Calculated properties

| Formula | Symmetry | System | Functional | Remark | Result |
|---|---|---|---|---|---|
| GeS | - | N atom occupying a S lattice site (NS) in a sheet, 6.25% N substitution | HSE06 | doubtful: a missing or small moment may come from starting with too little spin, or none | work function 6.25 eV |
| Sn2Ge5Se3Te4 | P1 | neutral Se vacancy (4-fold site), 28-atom cell, from the pure elements | PET-OMAD-S (machine-learned potential) | - | defect formation energy 1.66 eV |